First-principles data

crystal; symmetry; case; theory; remark; E_form [eV]
D019 Mg3Y; P63/mmc; neutral Mg interstitial, 24-atom cell, Mg-rich; r²SCAN; -; 1.51
YIr3; C2/m; neutral Ir vacancy (site 1 of 3), 36-atom cell, Y-rich; PBEsol; -; 1.20
MgIn2VO6 (magnesium indium vanadium oxide); R3; neutral vacant vanadium site (Va_V), vs. pure elements, 40 atoms/cell; r²SCAN; doubtful: the reference from which the result counts may be unsound; 8.44
CaNi2In2; I4/mmm; neutral Ca-on-Ni antisite, 25-atom cell, from the pure elements; PET-OMat-S (machine-learned potential); doubtful: the cell, or its vacuum, may be too small for this result; 0.97
YBr3; -; neutral Y vacancy in a sheet, 32-atom cell, Br-rich; MACE-MPA-0 (machine-learned potential); -; 0.53
RuBaSbO6; P312; neutral interstitial Cu atom (Cu_i), vs. pure elements, 27 atoms/cell; PBEsol; -; 0.19
Ca6S5 (calcium sulfide); C2/m; neutral vacant S site (Va_S) (site 2 of 3), supercell of 33 atoms, under sulfur-rich conditions; HSE06; doubtful: it includes the strain energy of another functional's geometry; 4.96
AlBNP; Pmc21; neutral B on the Al site (B_Al), vs. pure elements, 64 atoms/cell; MACE-MPA-0+D3(BJ) (machine-learned potential); -; 1.85
W-Pt-Ni compound W6PtNi; P4/mmm; neutral Pt on the W site (Pt_W) (next to 4 Ni and 8 W), vs. pure elements, 32 atoms/cell; SevenNet-l3i5 (machine-learned potential); -; -0.35
Hf3S5Te; P31m; neutral vacant S site (Va_S) (site 1 of 2), vs. pure elements, 27 atoms/cell; HSE06+D3(BJ); doubtful: it includes the strain energy of another functional's geometry; 4.90
Ti5Ta3C4 (titanium tantalum carbide); Cm; neutral vacant Ta site (Va_Ta) (site 1 of 3), vs. pure elements, 24 atoms/cell; mBEEF; doubtful: it includes the strain energy of another functional's geometry; 3.91
PtSbAs; P213; neutral Pt on the As site (Pt_As), vs. pure elements, 48 atoms/cell; r²SCAN; -; 1.76
TaNb4C5; R-3m; neutral Ta-on-Nb antisite (site 1 of 2), 40-atom cell, from the pure elements; PBEsol; -; -0.11
Rb-K-Au-Bi compound Rb2KAu3Bi2; R-3m; neutral Bi self-interstitial (Bi_i), vs. pure elements, 32 atoms/cell; r²SCAN; doubtful; 1.55
Cr-Al compound CrAl8; I4/mmm; neutral interstitial H atom (H_i), supercell of 27 atoms, under chromium-rich conditions; PBEsol; -; 0.67
HfZrTiTe6 (hafnium zirconium titanium telluride); P3m1; neutral Zr self-interstitial (Zr_i), vs. pure elements, 36 atoms/cell; HSE06+D3(BJ); doubtful: it includes the strain energy of another functional's geometry; -1.39
YScGe2 (yttrium scandium germanide); Pmc21; neutral vacant Ge site (Va_Ge) (next to 2 Ge, 4 Sc and 3 Y), vs. pure elements, 32 atoms/cell; HSE06; doubtful: it includes the strain energy of another functional's geometry; 2.29
Zn3SbI3; Pm; neutral vacant I site (Va_I) (site 3 of 3), vs. pure elements, 28 atoms/cell; PBEsol; -; 3.44
Ga3Al4P7 (gallium aluminum phosphide); R3; neutral vacant Al site (Va_Al) (site 1 of 2), vs. pure elements, 28 atoms/cell; PBEsol; doubtful; 5.05
In2Ga5Sb7 (indium gallium antimonide); P1; neutral vacant Sb site (Va_Sb) (site 3 of 7), vs. pure elements, 28 atoms/cell; PBEsol; -; 2.10
Sc4In2AlN7 (scandium indium aluminum nitride); Cm; neutral vacant In site (Va_In) (site 2 of 2), vs. pure elements, 42 atoms/cell; optPBE-vdW; doubtful: it includes the strain energy of another functional's geometry; 4.06
Ga2In4As5Sb; P1; neutral vacant In site (Va_In) (site 1 of 4), vs. pure elements, 24 atoms/cell; PET-OMat-S (machine-learned potential); -; 2.91
ZnSiN2; R3m; neutral Zn self-interstitial (Zn_i), vs. pure elements, 28 atoms/cell; r²SCAN+rVV10; -; 5.14
BaAg3Sb2 (barium silver antimonide); P-1; neutral vacant Sb site (Va_Sb) (5-fold site), vs. pure elements, 24 atoms/cell; PBEsol; -; 1.32